Crystal & Symmetry & System & Theory & Remark & Bulk modulus B$_0$ [GPa] \\
\hline
NiRu$_3$Co$_2$ & Amm2 & - & SevenNet-l3i5 (machine-learned potential) & - & 236 \\
PdS$_2$Br$_6$ & P-1 & cell parameters taken from PdSe$_2$Br$_6$ & r²SCAN+D3(BJ) & - & 8 \\
MnPd$_8$ & I4/mmm & - & PBEsol & - & 192 \\
SrRu$_2$Se$_6$ & P-31m & - & PBEsol & - & 80 \\
Hg$_3$Zn$_3$S$_4$Se$_2$ & P3m1 & - & Stillinger-Weber (force field) & - & 75 \\
Y2Pt5Si2 & P4/mmm & - & PET-OMat-S (machine-learned potential) & - & 155 \\
Rh$_7$Sn & Fm-3m & - & PET-OMat-S (machine-learned potential) & - & 221 \\
Pb$_3$Sn$_3$S$_4$Se$_2$ & P3m1 & - & MACE-MPA-0 (machine-learned potential) & - & 48 \\
InGaSe$_2$ & Imma & - & PBEsol & - & 59 \\
MgCoNi3O8 & R-3m & - & PBEsol & - & 109 \\
LaTlInSbSe$_4$ & P2/m & - & PET-MAD-S 1.6 (machine-learned potential) & - & 38 \\
HfCr$_2$C$_2$ & R-3m & - & MACE-MPA-0 (machine-learned potential) & - & 202 \\
Ca$_2$OPo & P4/nmm & - & PBEsol & - & 52 \\
C$_{18}$H$_{19}$Br$_2$FeN$_6$O$_3$S$_2$ & Cc & - & rVV10 & doubtful: the run may have ended in a false, metastable or unconverged electronic or spin state & 14 \\
LaB2C & R-3m & - & MACE-MPA-0 (machine-learned potential) & - & 150 \\
ZrTi$_2$Nb$_6$ & C2/m & - & PET-OMat-S (machine-learned potential) & - & 131 \\
Zn$_2$SnGeO$_6$ & R3 & - & rigid-ion Morse (force field) & - & 210 \\
HfTiNbPb & P4mm & - & PET-MAD-S 1.6 (machine-learned potential) & - & 106 \\
BaAg$_4$Se$_3$ & Cmcm & - & MACE-MPA-0 (machine-learned potential) & - & 37 \\
InAl$_4$P$_4$As & I-4 & - & r2SCAN & - & 83 \\
B6AlPSb6 & Imm2 & - & SevenNet-0 (machine-learned potential) & - & 106 \\
Ni$_3$Sn$_2$Bi & Cmcm & - & PET-OMat-S (machine-learned potential) & - & 104 \\
CoAg$_2$Cu & P4/mmm & - & r2SCAN & - & 128 \\
CoPt$_{12}$Ni$_3$ & P4/mmm & - & EAM (force field) & - & 270 \\